Simulation summary

Crystal; Symmetry; System; Method; Remark; Result
ZnCu4Zr; F-43m, no. 216; neutral Zr vacancy, 24-atom simulation cell, with respect to the elemental phases; DFT-r2SCAN; -; energy of formation 2.65 eV
YSb4Te7; P-3m1; Bi substituting for Sb (3-fold site), 1 in 12; MS1; -; N(E) within ~0.4 eV of EF 0.382 states/eV per atom
Sr2Zr3O8; C2/m; (110) surface, 11.2 Å film; MACE-MPA-0+D3(BJ) (machine-learned potential); -; surface energy 1.12 J/m^2
Na2BaSrB2O6; Cm; -; DFT-r2SCAN; doubtful: it includes the strain energy of another functional's geometry; alloy formation enthalpy from the C2/m parent compounds NaBaBO3 and NaSrBO3 5.249 meV atom⁻¹
Sn3HfS6Se2; Pm, no. 6; neutral Sn vacancy (next to 2 S and 4 Se), 24-atom supercell; r²SCAN+D3(BJ); -; "average nearest-neighbor outward relaxation at the defect site -0.319 Å; largest displacement of a host atom 1.280 Å"
CuRu3Ta2Ti2; R3m, no. 160; (11-20)-oriented surface, 8.7 Å thin film; r²SCAN+D3(BJ)-ATM; doubtful: it includes the strain energy of another functional's geometry; surface energy 2.52 J/m^2
Ag3RbTe2; P-3m1, no. 164; neutral Ag vacancy, 36-atom simulation cell, with respect to the elemental phases; r²SCAN+rVV10; doubtful: it includes the strain energy of another functional's geometry; energy of formation 1.12 eV
Rh2BaSb; R-3m, no. 166; (10-10)-oriented surface, 5.2 Å thin film; DFT-r2SCAN; -; workfunction 2.61 eV
MgRbBO3; P213, no. 198; neutral B self-interstitial, 24-atom supercell; SCAN; -; "strong-absorption edge at α = 10 × 10⁴ cm⁻¹ 5.236 eV; optical reflectance for 589 nm light 6.975 %; index of refraction at 589 nm 1.718; k at 589 nm 0.004; index of refraction at 193 nm 1.765; k at 193 nm 0.248"
Zn4Mg8Sr; C2/m, no. 12; neutral Mg self-interstitial, 26-atom simulation cell, with respect to the elemental phases; DFT-HSE06; doubtful: it includes the strain energy of another functional's geometry; energy of formation 1.63 eV
Ti4BTe2; I4/m, no. 87; neutral Te vacancy, 28-atom supercell; DFT-r2SCAN; -; "average nearest-neighbor outward relaxation at the defect site -0.024 Å; largest displacement of a host atom 0.234 Å"
B20 FeSi; -; substitutional Bi impurity at the Si site, substitution level 1/16; DFT-PBEsol; -; calculated E_gap (HOMO-LUMO) 0.000 eV
Ta2LaBa3O9; P-3m1, no. 164; substitutional Nb impurity at the Ta site, substitution level 1/6; DFT-PBEsol; -; N(E) within ~0.4 eV of EF 0.208 states/eV per atom
Ta3NbW8; P3m1; neutral Ta vacancy (next to 1 Nb and 7 W), 36-atom cell; DFT-PBEsol; -; N(E) within ~0.4 eV of EF 0.537 states/eV per atom
Nb4Ti; C2/m, no. 12; (110)-oriented surface, 13.0 Å thin film; DFT-HSE06; -; workfunction 3.98 eV
Mo4TiS8Se2; -; neutral Se-on-Mo antisite (site 3 of 4) in a sheet, 30-atom supercell; DFT-r2SCAN; doubtful; workfunction 5.66 eV
Si4C; Imm2, no. 44; neutral Si vacancy (site 5 of 5), 30-atom supercell; DFT-PBEsol; -; N(E) within ~0.4 eV of EF 0.185 states/eV per atom
Bi3La; I4/mmm, no. 139; (100)-oriented surface, 7.1 Å thin film; DFT-PBEsol; -; surface energy 0.65 J/m^2
MoW2NbS8; P1, no. 1; substitutional Ta impurity at the W site (site 1 of 2), substitution level 1/6; rVV10; -; ΔE_sub -0.67 eV
CoPd; P21/m; -; DFT-PBEsol; -; "lattice parameter a 2.628 Å; lattice constant b 3.998 Å; unit-cell parameter c 5.018 Å; mass density 10.80 g/cm3; average nearest-neighbor distance 2.453 Å; average distance between Pd and its 13 nearest neighbours 2.681 Å"
InGaS2; P21/m; (100) surface, 12.7 Å film; HISS; -; ionization energy 5.66 eV
PdCeSb2; P4/nmm, no. 129; neutral Pd-on-Sb antisite (8-fold site), 32-atom simulation cell, with respect to the elemental phases; OFR2; doubtful: it includes the strain energy of another functional's geometry; energy of formation 0.57 eV
MoTa3; I4/mmm, no. 139; (100)-oriented surface, 9.2 Å thin film; DFT-PBEsol; -; surface energy 2.72 J/m^2
ordered InP0.8Sb0.2; Cm, no. 8; (010)-oriented surface, 6.4 Å thin film; DFT-HSE06; -; conduction band minimum below the vacuum level 4.35 eV